First-principles data

1. rhombohedral manganese cobalt copper antimonide Mn2CoCuSb2 (R3m, #160), neutral Mn vacancy (VMn) (4-fold site), cell size N_atoms = 24: GGA-PBE density of states within about 0.4 eV of the Fermi level 0.435 states/eV per atom, spin polarisation near the Fermi level 48.81 %, net spin moment of the cell 25.35 μB, largest spin moment on one atom 3.570 μB
2. RhCu (P-6m2): PET-OMat-S (machine-learned potential) volume 13.2 Å³/atom
3. orthorhombic vanadium tungsten nitride VWN2 (Pmm2, #25), Sb substitutional on W (Sb(W)), substitution level 1/8: GGA-PBE density of states within about 0.4 eV of the Fermi level 0.426 states/eV per atom
4. (11-20)-oriented rhombohedral Al2NP surface (R3m, #160), 3.4 Å thick film: HSE calculated smallest direct gap 3.749 eV
5. (11-20)-oriented hexagonal intermetallic RuNiAl6 surface (P-6m2, #187), 8.4 Å thick film: GGA-PBE (remark: doubtful: it includes the strain energy of another functional's geometry) surface energy 1.16 J/m2
6. (100)-oriented tetragonal intermetallic Ir2Pd surface (I4/mmm, #139), 5.5 Å thick film: PET-OMAD-S (machine-learned potential) surface energy 2.81 J/m2
7. La2Ti2O7 (Cmc21), Ga substituting for Ti (site 2 of 2), 1 in 8: GGA-PBEsol lattice constant a 3.908 Å, lattice constant b 25.36 Å, lattice constant c 5.518 Å, mean distance from the doped site to its 5 nearest neighbours 1.963 Å, change in volume per atom -0.058 %
8. B2 NiMn (Pm-3m), (110) surface, 8.1 Å film: MEAM (force field) surface energy 0.95 J/m2
9. monoclinic Bi2SbGaTe6 (Cm, #8): LDA (remark: doubtful: it includes the strain energy of another functional's geometry) formation energy -0.16 eV/atom
10. hexagonal hafnium silicide HfSi (P6_3/mmc, #194): GGA-PBE formation energy -0.44 eV/atom; vs measured: HfSi (Pnma): formation enthalpy -0.737 eV/atom (298 K, listed as formation energy)
11. (0001)-oriented hexagonal Na3Sb surface, 4.8 Å thick film: HSE06@PBE calculated smallest direct gap 1.097 eV; vs measured: Na3Sb (hexagonal, P63/mmc): band gap 1.1 eV (n-type photocathode)
12. monoclinic indium gallium aluminum arsenide In3GaAl2As6 (Pm, #6): PET-OMat-S (machine-learned potential) bulk modulus 55 GPa